First-principles data

r2SCAN+rVV10 run on Si(110), with one H on each top Si atom, reaction Si-H* + SiMe3(NMe2) → Si-SiMe3* + HNMe2 (SiMe3(NMe2) = (dimethylamino)trimethylsilane), 1.25 nm² cell finished: length of the new Si-Si bond in the product = 2.41 Å